{"compound": "YMgB4", "space_group": "Pbam", "method": "r2SCAN", "Bader volume averaged over Y sites [Å3]": 13.5, "Bader volume averaged over Mg sites [Å3]": 4.8, "Bader volume averaged over B sites [Å3]": 11.6}